Calculations on Si substituting for Al (Si_{Al}) in C54 RuAl₂ (3.12% Si) with PBEsol yield a computed energy separation between the highest filled and lowest empty states of 0.000 eV.

With r2SCAN, we obtain for a neutral Ge-site vacancy (V_{Ge}) (site 1 of 9) in ordered Ge₀.₉Si₀.₁ [Cm, #8] (30-atom cell) a computed energy separation between the highest filled and lowest empty states of 0.000 eV.

Calculations on neutral Se on the Ge site (Se_{Ge}) in rhombohedral GeSe [R3m, #160] (32-atom cell) with PBEsol yield a computed energy separation between the highest filled and lowest empty states of 0.000 eV.

Calculations on P at a substitutional site (P_{S}) in S [P3₂21, #154] (1 in 27) with HSE06 yield a computed energy separation between the highest filled and lowest empty states of 2.025 eV, a total spin moment per cell of 1 Bohr magnetons and a maximum local spin moment of 0.288 Bohr magnetons.

Calculations on neutral Sn on the S site (Sn_{S}) in Ge2 S1 Se3 Sn2 [R3m, #160] (32-atom cell) with LDA yield a computed energy separation between the highest filled and lowest empty states of 0.000 eV.

Calculations on neutral Si on the Cr site (Si_{Cr}) in a sheet of Cr1 Si1 Te3 (30-atom cell) with revPBE (remark: doubtful: the moment doesn't fit the electron count, so bands are partly filled on this k-mesh) yield a computed energy separation between the highest filled and lowest empty states of 0.000 eV.

Calculations on As substituting for S (As_{S}) in Mo1 S1 Te3 W1 [P3m1, #156] (1 in 4) with optB88-vdW yield a computed energy separation between the highest filled and lowest empty states of 0.000 eV.

With PBEsol, we obtain for Fe substituting for Si (site 4 of 4) in TiSiC2 [P3m1] (1 in 12) a computed energy separation between the highest filled and lowest empty states of 0.000 eV.

Calculations on C at a substitutional site (C_{Si}) (site 2 of 2) in Si-XII (under -1% of biaxial strain in the (0001) plane, 12.5% C) with SCAN yield a computed energy separation between the highest filled and lowest empty states of 0.000 eV.

Calculations on neutral interstitial O (Oᵢ) in Mo3 S6 Se2 W1 [P3m1, #156] (36-atom cell) with SCAN (remark: doubtful: the cells may differ in a second way, such as a distortion that only some of them made, so their differences needn't come from the stated change) yield a computed energy separation between the highest filled and lowest empty states of 0.094 eV.

With PBE, we obtain for neutral Sn on the Hg site (Sn_{Hg}) in Hg1 N1 P1 Sn1 [P3m1, #156] (36-atom cell) a computed energy separation between the highest filled and lowest empty states of 0.000 eV.

Calculations on a neutral O-site vacancy (V_{O}) in Bi2 O2 Se1 [I4/mmm, #139] (25-atom cell) with PBE0 yield a computed energy separation between the highest filled and lowest empty states of 1.711 eV.

Calculations on In substituting for Mn in CdMnS2 [R3m] (25% In) with PBEsol yield a computed energy separation between the highest filled and lowest empty states of 0.000 eV.

With PBEsol, we obtain for a neutral Te-site vacancy (V_{Te}) (site 2 of 2) in Ge2 Se1 Sn1 Te2 [Cm, #8] (24-atom cell) a computed energy separation between the highest filled and lowest empty states of 0.000 eV.

Calculations on Te substituting for I (Te_{I}) (next to 2 Cd) in ordered Cd₀.₅Hg₀.₅I₂ [P4̄m2, #115] (25% Te) with PBE+D3 yield a computed energy separation between the highest filled and lowest empty states of 0.000 eV.

With PBEsol, we obtain for Si substituting for Ga (Si_{Ga}) (site 6 of 6) in As1 Ga6 Sb5 [Cm, #8] (1 in 18) a computed energy separation between the highest filled and lowest empty states of 0.000 eV.

With WC, we obtain for C1 Ge2 Si5 [I4̄, #82] a computed energy separation between the highest filled and lowest empty states of 0.163 eV.

With PBE0, we obtain for Sb substituting for Si (Sb_{Si}) in Mn1 N2 Si1 [Pna2₁, #33] (1 in 8) a computed energy separation between the highest filled and lowest empty states of 1.720 eV, a total spin moment per cell of 1 Bohr magnetons and a maximum local spin moment of 4.026 Bohr magnetons.

Calculations on a neutral S vacancy (site 1 of 3) in WMo3S3Se5 [P3m1] (36-atom cell) with rev-vdW-DF2 yield a computed energy separation between the highest filled and lowest empty states of 0.081 eV.

With PBE, we obtain for an isolated sheet of Se4 Sn1 Zr1 a computed energy separation between the highest filled and lowest empty states of 0.000 eV.

With PBEsol, we obtain for ordered Hg₀.₅Zn₀.₅O [R3m, #160] a computed energy separation between the highest filled and lowest empty states of 0.000 eV.

Calculations on Br substituting for Te (Br_{Te}) (site 5 of 7) in Bi1 Ge1 Sb3 Te7 [P3m1, #156] (3.57% Br) with LDA yield a computed energy separation between the highest filled and lowest empty states of 0.000 eV.

Calculations on Ge substituting for Ga (Ge_{Ga}) (site 2 of 4) in Ga4 S1 Se2 Te1 [P3m1, #156] (1 in 16) with LDA (remark: doubtful: the moment doesn't fit the electron count, so bands are partly filled on this k-mesh) yield a computed energy separation between the highest filled and lowest empty states of 0.000 eV.

With PBE+D3(BJ), we obtain for I substituting for Se (I_{Se}) (next to 3 Mo) in Cr1 Mo1 S2 Se2 [P3m1, #156] (12.5% I) (remark: doubtful: the moment doesn't fit the electron count, so bands are partly filled on this k-mesh) a computed energy separation between the highest filled and lowest empty states of 0.000 eV.

With PBEsol, we obtain for Hg6 S1 Se2 Te3 [P3m1, #156] a computed energy separation between the highest filled and lowest empty states of 0.000 eV.

Calculations on a neutral Ge-site vacancy (V_{Ge}) (site 8 of 9) in ordered Ge₀.₇₅Si₀.₂₅ [Cm, #8] (36-atom cell) with LDA yield a computed energy separation between the highest filled and lowest empty states of 0.000 eV.

With PBEsol0, we obtain for a neutral Al-on-As antisite in Al2PAs [R3m] (under +1.2% of biaxial strain in the (0001) plane ({111} on the underlying cubic axes), 28-atom cell) a computed energy separation between the highest filled and lowest empty states of 1.222 eV, a total spin moment per cell of 2 Bohr magnetons and a maximum local spin moment of 0.168 Bohr magnetons.

With GFN1-xTB (tight binding), we obtain for a neutral Ge-site vacancy (V_{Ge}) (site 4 of 5) in Ge5 Si6 Sn1 [P3m1, #156] (36-atom cell) a computed energy separation between the highest filled and lowest empty states of 0.000 eV.

With HSE06, we obtain for a neutral C self-interstitial (Cᵢ) in graphite (C) [P6₃/mmc, #194] (36-atom cell) a computed energy separation between the highest filled and lowest empty states of 0.093 eV, a total spin moment per cell of 1.999 Bohr magnetons and a maximum local spin moment of 0.218 Bohr magnetons.

Calculations on Sb2 Se2 Sn1 Te2 [R3m, #160] with rVV10 yield a computed energy separation between the highest filled and lowest empty states of 0.179 eV.

With PBEsol, we obtain for neutral Al on the As site (Al_{As}) (site 6 of 6) in Al1 As6 Ga3 In2 [P1, #1] (24-atom cell) a computed energy separation between the highest filled and lowest empty states of 0.000 eV.

Calculations on P substituting for S in PbSnS2 [R-3m] (1 in 14) with PBEsol yield a computed energy separation between the highest filled and lowest empty states of 0.000 eV.